First-principles data

3C-SiC:Tl (F-43m, [Tl] = 1.5×10²¹ cm⁻³, 3.12% of Si sites), regularly spaced neutral dopants, constrained to the pristine r2SCAN cell, no SO coupling
functional: LAK on r2SCAN geometries
remark: not checked against measurements; its carriers are neither clearly free nor bound
magnetic moment per dopant atom: 0.99 Bohr magnetons
magnetic moment of the thallium atom: 0.08 Bohr magnetons
magnetic moment μ_NN on the neighbors of Tl: 0.29 Bohr magnetons

AlN (hexagonal, P63mc) with 2.78% C occupancy on the Al site (1.3×10²¹ cm⁻³), dopants neutral and periodically arranged, cell fixed at undoped r2SCAN, Wyckoff site symmetry m, no SOC
functional: HSE06 on r2SCAN geometries
remark: not checked against measurements
magnetic moment per dopant atom: 1 Bohr magnetons
magnetic moment of the carbon atom: 0.44 Bohr magnetons
magnetic moment μ_NN on the neighbors of C: 0.03 Bohr magnetons

heavily doped Si (Fd-3m) with Te substituting for 0.463% of the host atoms (2.3×10²⁰ cm⁻³), regularly spaced neutral dopants, constrained to the pristine r2SCAN cell, no SO coupling
functional: LAK on r2SCAN geometries
remark: not checked against measurements; its carriers are neither clearly free nor bound
magnetic moment per dopant atom: 0.41 Bohr magnetons
magnetic moment μ_NN on the neighbors of Te: 0.09 Bohr magnetons

3C-SiC:Cd (F-43m, [Cd] = 1.5×10²¹ cm⁻³, 3.12% of Si sites), regularly spaced neutral dopants, constrained to the pristine r2SCAN cell, no SO coupling
functional: TASK on r2SCAN geometries
remark: not checked against measurements
magnetic moment per dopant atom: 2 Bohr magnetons
magnetic moment of the cadmium atom: 0.20 Bohr magnetons
magnetic moment μ_NN on the neighbors of Cd: 0.71 Bohr magnetons

InAlP2 (P-4m2) with Ge on 3.12% of the Al sites (3.4×10²⁰ cm⁻³), ordered alloy, periodic array of neutral dopants, at the undoped r2SCAN lattice, no spin-orbit coupling
functional: TASK on r2SCAN geometries
remark: not checked against measurements
magnetic moment per dopant atom: 0.99 Bohr magnetons
magnetic moment of the germanium atom: 0.21 Bohr magnetons
magnetic moment μ_NN on the neighbors of Ge: 0.32 Bohr magnetons

4H-SiC (space group P6₃mc) in which V replaces 6.25% of the Si atoms (3.0×10²¹ cm⁻³), periodic array of neutral dopants, site beside 4 C (quasi-cubic), at the undoped r2SCAN lattice, no spin-orbit coupling
functional: HSE06 on r2SCAN geometries
remark: not checked against measurements
magnetic moment per dopant atom: 1 Bohr magnetons
magnetic moment of the vanadium atom: 1.04 Bohr magnetons
magnetic moment μ_NN on the neighbors of V: -0.15 Bohr magnetons

Zn-substituted 4H-SiC (P63mc, dopant concentration 7.6×10²⁰ cm⁻³, 1.56% of Si positions), uncharged dopants in a regular array, each on a hexagonal site next to 4 carbon atoms, r2SCAN lattice as before doping, 3m symmetry at the dopant, SOC ignored
functional: LAK on r2SCAN geometries
remark: not checked against measurements; another form is close in energy, and other methods may prefer it
magnetic moment per dopant atom: 2 Bohr magnetons
magnetic moment of the zinc atom: 0.18 Bohr magnetons
magnetic moment μ_NN on the neighbors of Zn: 0.65 Bohr magnetons

GaAs (F-43m) at a substitutional Mn doping level of 6.9×10²⁰ cm⁻³ (Ga-site dopant fraction x = 3.12%), without spin-orbit coupling, r2SCAN cell size and shape kept as before doping, periodically spaced neutral dopants, local point group -43m
functional: r2SCAN
remark: not checked against measurements
magnetic moment per dopant atom: 4.01 Bohr magnetons
magnetic moment of the manganese atom: 4.06 Bohr magnetons
magnetic moment μ_NN on the neighbors of Mn: -0.18 Bohr magnetons

InP (F-43m) at a substitutional Pb doping level of 6.1×10²⁰ cm⁻³ (In-site dopant fraction x = 3.12%), periodic dopant array, charge state q = 0, cell fixed to the undoped r2SCAN+rVV10 lattice, no SOC
functional: r2SCAN
remark: not checked against measurements; its carriers are neither clearly free nor bound
magnetic moment per dopant atom: 0.91 Bohr magnetons
magnetic moment of the lead atom: 0.13 Bohr magnetons
magnetic moment μ_NN on the neighbors of Pb: 0.40 Bohr magnetons

WS₂ (2H polytype, P63/mmc) containing 7.7×10²⁰ Cl atoms per cm³ on 2.08% of its S lattice sites, bulk, neutral dopants in a periodic supercell, pristine r2SCAN+rVV10 lattice constants, 3m site symmetry, SOC neglected
functional: LAK on r2SCAN+rVV10 geometries
remark: not checked against measurements; another form is close in energy, and other methods may prefer it; its carriers are neither clearly free nor bound
magnetic moment per dopant atom: 0.77 Bohr magnetons
magnetic moment of the chlorine atom: 0.03 Bohr magnetons
magnetic moment μ_NN on the neighbors of Cl: 0.57 Bohr magnetons

3C-SiC:Cd (F-43m, 1.56% of Si sites, [Cd] = 7.6×10²⁰ cm⁻³), regularly spaced neutral dopants, constrained to the pristine r2SCAN cell, no SO coupling
functional: TASK on r2SCAN geometries
remark: not checked against measurements
magnetic moment per dopant atom: 2 Bohr magnetons
magnetic moment of the cadmium atom: 0.20 Bohr magnetons
magnetic moment μ_NN on the neighbors of Cd: 0.71 Bohr magnetons

ZnSe (F-43m) at a substitutional In doping level of 6.9×10²⁰ cm⁻³ (Zn-site dopant fraction x = 3.12%), regularly spaced neutral dopants, constrained to the pristine r2SCAN cell, no SO coupling
functional: LAK on r2SCAN geometries
remark: not checked against measurements; its carriers are neither clearly free nor bound
magnetic moment per dopant atom: 0.93 Bohr magnetons
magnetic moment of the indium atom: 0.24 Bohr magnetons
magnetic moment μ_NN on the neighbors of In: 0.35 Bohr magnetons

3C-SiC:Zn (F-43m, [Zn] = 1.5×10²¹ cm⁻³, 3.12% of C sites), regularly spaced neutral dopants, constrained to the pristine r2SCAN cell, no SO coupling
functional: TASK on r2SCAN geometries
remark: not checked against measurements
magnetic moment per dopant atom: 2 Bohr magnetons
magnetic moment of the zinc atom: 0.41 Bohr magnetons
magnetic moment μ_NN on the neighbors of Zn: 0.43 Bohr magnetons